First-principles data

With HSE06 on r2SCAN geometries, we obtain for an O atom (bonded to 2 In and 2 Zn; 3.90 Å from the defect) at interstitial H (charge +1; as a hydroxyl; nearest metals Zn at 2.5 Å, Zn at 2.5 Å, In at 2.8 Å, In at 2.8 Å and Ga at 2.9 Å) in InGaZnO4 (amorphous, low density, 5.24 g/cm³) (remark: such values missed their lab check; a learned potential made the glass; includes a lasting rearrangement of the glass; the sign means little, as η is near 1) a ¹⁷O NMR quadrupolar coupling parameter C_Q of 2.07 MHz.